Calculated properties

Task: estimate the DFT-r2SCAN result for PdNi (R3̄m, No. 166).
Answer: N(E) within ~0.2 eV of EF 0.609 states/eV per atom, average electron speed at the Fermi level 4.831 10⁵ m/s, spin polarisation in the vicinity of the Fermi level -51.90 % and maximum local spin moment 0.960 μB

Q: What does r2SCAN+rVV10 give for Al₂Ga₂N₃As (P3m1, No. 156) (-1% uniaxial strain along [11-20])?
A: The N(E) within ~0.2 eV of EF is 0.134 states/eV per atom.

Task: estimate the PBE+D3(BJ) result for Hg₂PI (R3m, No. 160) (+1.2% uniaxial strain along [11-20]) (remark: doubtful).
Answer: N(E) within ~0.2 eV of EF 0.049 states/eV per atom

Q: What does DFT (LDA) give for Cu₂ClI (R3̄m, No. 166) (remark: doubtful)?
A: The N(E) within ~0.2 eV of EF is 0.129 states/eV per atom.